Computed values

amorphous SiO₂ surface model (OH coverage = 4.1 nm⁻²), band of the Si-O stretch of OH bonded to Si (mixed with the motion of the slab's own bonds; the lower in wavenumber of 2 such; one mode per cell) at the reacting site before the step O-H* + Si2Cl6 → O-Si(SiCl3)Cl2* + HCl (SiCl3 = trichlorosilyl), supercell cross-section 1.5 nm² by r2SCAN+rVV10 (remark: one small patch, and a learned potential made the glass) -> mean bond length ⟨r⟩ of the stretching bonds 1.633 angstrom, interatomic force constant along the bond axis, from the Cartesian Hessian 25.9 eV/Å²